Calculated properties

Formula, Space group, Theory, Re(ε) at 633 nm, Imaginary part of the relative permittivity at 633 nm
tetragonal Mg2Rh5GaSi2, "P4/mbm, #127", r²SCAN, -1.4, 17
tetragonal La2Rh4P3, "I-4m2, #119", r²SCAN, 5.5, 16
La3Ni2Si7, Cmmm, r²SCAN, -2.4, 24
monoclinic TaMoC, "C2/m, #12", r²SCAN, 2.9, 24
HfZn2Al3, Cmmm, r²SCAN, 6.6, 35
tetragonal CrFe2Ni, "I-4m2, #119", r²SCAN, 3.7, 34
GdCu2Ge2, I4/mmm, r²SCAN, 0.61, 18
tetragonal SrCa2AuN, "P4/mmm, #123", r²SCAN, 0.74, 3.1
tetragonal WPt2Cu, "P4/mmm, #123", r²SCAN, -2.9, 24
ScGa6Al2, P21/c, r²SCAN, -22, 33
monoclinic ZrAg5, "C2/m, #12", r²SCAN, -7.9, 17
tetragonal VMnNi6, "P4/mmm, #123", r²SCAN, -9.7, 43
tetragonal Sc2RuCu2, "I4/mmm, #139", r²SCAN, 3.5, 18
tetragonal YCu9Sn2, "P4/mbm, #127", r²SCAN, -7.9, 25
Nb2MoRh, P4/mmm, r²SCAN, -14, 40
orthorhombic YGa2, "Imma, #74", r²SCAN, 6.1, 21